DFT results

## OH-terminated amorphous SiO₂ (4.1 OH nm⁻²), HfI4 adsorbed on a full inhibitor layer of acetic acid (bound by AcOH + OH* → C2H3O2* + H2O; 3.4 per nm²), cell footprint 1.45 nm²
transition-state theory on optB88-vdW//r2SCAN+rVV10 results
remark: not checked against measurements; one patch of a glass that a learned potential made; the slab has a lower form; with estimated vibrations
activation energy for molecular desorption from the Arrhenius equation at 250 °C: 1.44 eV
log10 of the rate constant for non-dissociative desorption in s⁻¹ at 150 °C: 0.5
log10 of the rate constant for non-dissociative desorption in s⁻¹ at 250 °C: 3.8
log10 of the rate constant for non-dissociative desorption in s⁻¹ at 350 °C: 6.0

## amorphous Si₃N₄ film surface with NH₂ and NH site densities of 4.3 and 4.3 nm⁻², respectively, tricarbonyl(trimethylenemethane)ruthenium adsorbed on a full inhibitor layer of 2,2,6,6-tetramethyl-3,5-heptanedione (enol) (bound by Hthd + NH2* → C11H19O2* + NH3; 1.7 per nm²), less one molecule per cell,, cell footprint 1.16 nm²
transition-state theory on r2SCAN+rVV10 results
remark: not checked against measurements; one patch of a glass that a learned potential made; the reference layer relaxed to a lower form; the slab has a lower form; with estimated vibrations
activation energy for molecular desorption from the Arrhenius equation at 250 °C: 0.66 eV
log10 A (s⁻¹), molecular desorption, 250 °C: 17.6
log10 of the rate constant for non-dissociative desorption in s⁻¹ at 150 °C: 9.7
log10 of the rate constant for non-dissociative desorption in s⁻¹ at 250 °C: 11.2
log10 of the rate constant for non-dissociative desorption in s⁻¹ at 350 °C: 12.2

## clean tungsten (110) surface, bis(ethylbenzene)molybdenum adsorbed on a full inhibitor layer of 3-hexyne (bound by hexyne → C6H9* + ½ H2; 3.4 per nm²), cell footprint 1.48 nm²
transition-state theory on r2SCAN+rVV10 results
remark: not checked against measurements; a structure isn't fully relaxed; with estimated vibrations
activation energy for molecular desorption from the Arrhenius equation at 250 °C: 0.74 eV
log10 A (s⁻¹), molecular desorption, 250 °C: 18.4
log10 of the rate constant for non-dissociative desorption in s⁻¹ at 150 °C: 9.7
log10 of the rate constant for non-dissociative desorption in s⁻¹ at 250 °C: 11.4
log10 of the rate constant for non-dissociative desorption in s⁻¹ at 350 °C: 12.5

## clean molybdenum (110) surface, HfCl4 adsorbed on a full inhibitor layer of (dimethylamino)trimethylsilane (bound by SiMe3(NMe2) → SiC5H14N* + ½ H2; 2.0 per nm²), less one molecule per cell,, cell footprint 1.54 nm²
transition-state theory on rev-vdW-DF2//r2SCAN+rVV10 results
remark: not checked against measurements; with estimated vibrations
activation energy for molecular desorption from the Arrhenius equation at 250 °C: 2.98 eV
log10 of the rate constant for non-dissociative desorption in s⁻¹ at 150 °C: -18.4
log10 of the rate constant for non-dissociative desorption in s⁻¹ at 250 °C: -11.6
log10 of the rate constant for non-dissociative desorption in s⁻¹ at 350 °C: -7.0